{"compound": "Ba2CN2I2", "space_group": "C2/m", "system": "(010) slab, 9.5 Å thick film", "method": "r2SCAN+SOC", "ionization potential [eV]": 5.04}
{"compound": "Cd2Zn2Se3Te", "space_group": "R3m", "system": "(11-20) slab, 8.4 Å thick film", "method": "r²SCAN", "ionization potential [eV]": 5.79}